Calculated properties

nonpolar orthorhombic Pbcn polymorph of HfO2 at an Nd cation fraction of 6.25% and a compensating O-vacancy site fraction of 1.56%, film constrained in plane to the (111) net of the polar phase, biaxially strained by +2%, own lowest-energy orientation, alloy modeled by one Hf30Nd2O63 SQS by r2SCAN+rVV10 → mean Bader charge on Nd atoms 2.22 e, mean Bader charge on Hf atoms 2.73 e, mean Bader charge on O atoms -1.37 e